m-HfO2, substitutional Co on the Hf site, charge +2, spin 3/2, about C1 symmetry, nucleus: Co with 6 O at 1.84 to 1.97 Å, part of the defect and with the most spin
functional: DFT-HSE06
remark: a lower, rearranged state exists; the ground state is unsure
Voronoi spin population of the atom: 1.090 electrons
s contribution to the site's PAW-sphere spin magnetisation: 0.003 electrons
spin-up minus spin-down p occupation in the atom's PAW sphere: 0.008 electrons
d-projected spin magnetization within the atom's PAW sphere: 1.067 electrons

gas-phase reaction SiMe(OMe)3 + NH3 → SiMe(NH2)(OMe)2 + MeOH
functional: CCSD(T)//PBE0-D3(BJ)
remark: not checked against measurements
reaction enthalpy at 298 K: 50.5 kJ/mol